Computed values

## SbBr3 (R3c)
HSE06 results
calculated lowest direct bandgap: 3.02 eV

## Bi₃CuPd₃Mg₂ (P3m1, No. 156)
r2SCAN+rVV10, for the best-conducting or the mean polarisation results
first plasmon energy Ep (best-conducting or mean polarisation): 13.76 eV

## Sb₂O₃ (P2₁/m, No. 11)
r2SCAN+rVV10 results
net magnetization: 0.00 μB/atom

## AlFe₃C (R3̄m, No. 166)
r²SCAN results
cell volume per atom: 11.1 Å3/atom

## Pb₂TeI₂ (P3̄m1, No. 164)
HSE06 results
calculated band-gap energy: 1.99 eV

## GePSeS₂ (P2₁/c, No. 14)
r²SCAN results
electronic dielectric constant: 7.21

## DySbOS₂ (Pmn2₁, No. 31)
HSE06 results
remark: 4f levels left out
calculated lowest direct bandgap: 0.47 eV

## Pt₄Ge₃As₂Se₃ (R3, No. 146)
r²SCAN results
net magnetization: 0.00 μB/atom